With HISS+SOC, we obtain for a (11-20)-oriented YAuSi surface (P6_3mc, hexagonal) (4.3 Å thick) an electron affinity χ of 3.65 eV.
Calculations on Te substituting for Bi in Y4Sb3Bi (Pm-3m) (1 in 4) with r²SCAN (remark: doubtful) yield a substitution energy E_sub of -1.25 eV.
Calculations on a neutral Cd vacancy (site 2 of 3) in Cd3Hg4ZnTe8 (Pm) (32-atom cell) with HSE yield a calculated widest DOS gap near the Fermi level EF of 0.630 eV and a calculated energy gap between occupied and unoccupied states of 0.000 eV.
Calculations on a tin-for-gallium substitution in Sc2ZrGa2 (P4/mbm, tetragonal) (1 out of 12) with GGA-PBEsol yield a density of states N(E) averaged over approximately EF ± 0.4 eV of 1.088 states/eV per atom.
Calculations on Sn3Si6C (Imm2, orthorhombic) with GGA-PBEsol yield a transverse sound velocity vt of the polycrystalline aggregate of 3.223 km s⁻¹ and a Debye temperature (elastic) of 384.0 K.
Calculations on a neutral zinc-on-titanium antisite defect in Ti4Pd4Zn (I4/mmm, tetragonal) (27-site supercell, all Δμ = 0 relative to the elemental phases) with PET-OMAD-S (machine-learned potential) yield an energy of formation of 0.12 eV.
Calculations on BaSc2As2 (I4/mmm, tetragonal) with GGA-PBEsol (remark: without LO-TO splitting) yield an ω_max(Γ) of 292 1/cm.
With GGA-PBEsol, we obtain for a copper-for-ruthenium substitution in Ba3CaRu2O9 (P-3m1, trigonal) (16.7% Cu doping) (remark: doubtful: the cells may be in different spin or electronic states, so their differences needn't come from the stated change) a density of states N(E) averaged over approximately EF ± 0.4 eV of 0.363 states/eV per atom.
With DFT-LDA, we obtain for a (001)-oriented In4Sn surface (P4/nbm, tetragonal) (13.1 Å thick) a density of states N(E) averaged over approximately EF ± 0.2 eV of 0.512 states/eV per atom.
Calculations on a (100)-oriented Ni2AuZn surface (Pmmn, orthorhombic) (10.6 Å thick) with GGA-PBEsol yield a vacuum work function of 5.11 eV.
Calculations on a sheet of 2H-WTe2 (P63/mmc) (1 layer) with HSE yield a valence band maximum below the vacuum level of 5.01 eV.
Calculations on a fluorine-for-oxygen substitution (4-fold site) in hafnium oxide (Pca2_1, orthorhombic) (1 out of 16) with r²SCAN yield a substitution energy E_sub of 2.38 eV.
With PET-MAD-S 1.6 (machine-learned potential), we obtain for the neutral mercury vacancy in HgAl2Po4 (I-4, tetragonal) (35-site supercell, all Δμ = 0 relative to the elemental phases) an energy of formation of 0.85 eV.
With HSE, we obtain for the (100) surface of Ba2CaReO6 (I4/m) (5.9 Å film) a density of states N(E) averaged over approximately EF ± 0.2 eV of 0.459 states/eV per atom.
With HSE, we obtain for a (110)-oriented TiPt2CuAl2 surface (P2/m, monoclinic) (7.5 Å thick) a vacuum work function of 4.16 eV.
With r²SCAN, we obtain for a neutral fluorine interstitial in BaLaNO (Pmc2_1, orthorhombic) (calculated in a cell of 32 atoms) a largest displacement of a host atom of 0.206 Å.
With HSE, we obtain for the (11-20) surface of LuTlPo2 (R-3m) (4.4 Å film) a valence band maximum below the vacuum level of 5.55 eV.
Calculations on a (10-10)-oriented CaCu2Si surface (P6_3/mmc, hexagonal) (7.0 Å thick) with HSE (remark: doubtful: it includes the strain energy of another functional's geometry) yield a surface energy σ of 1.24 J m⁻².
With MS1, we obtain for a (010)-oriented In5NP3As surface (Cm, monoclinic) (4.0 Å thick) (remark: doubtful: it includes the strain energy of another functional's geometry) a surface energy σ of 0.48 J m⁻².
With HSE, we obtain for a film with its surfaces parallel to the (10-11) planes of ZrGe2O6 (about 12 Å thick, orientation given in the ordered crystal's axes, with sulfur in place of the outermost oxygen) a calculated band-gap energy of 3.84 eV.
With HSE, we obtain for a (100)-oriented BaZn3Ga surface (I4mm, tetragonal) (6.7 Å thick) (remark: doubtful: it includes the strain energy of another functional's geometry) a surface energy σ of 0.73 J m⁻².
With HSE, we obtain for Y2NiSi2 (C2/m, monoclinic) a density of states N(E) averaged over approximately EF ± 0.4 eV of 0.489 states/eV per atom.
With DFT-LDA, we obtain for a film with its surfaces parallel to the (111) planes of niobium (thickness t ≈ 11 Å) a vacuum work function of 4.50 eV.
Calculations on La2BiSbO4Te2 (Amm2) with GGA-PBEsol yield an electron band mass of 0.17 m0.